Computed values

ScTaO4 (scandium tantalate) in P2_1, nitrogen-on-oxygen substitution (site 4 of 4), 6.25% N
functional: r2SCAN
a: 5.016 Å
cell parameter along the b axis: 5.078 Å
unit-cell parameter c: 5.278 Å
per-atom volume change ΔV/V_0: 1.000 %

Na4MgSi2Se6 in C2
functional: r2SCAN
a: 7.659 Å
cell parameter along the b axis: 11.86 Å
unit-cell parameter c: 7.050 Å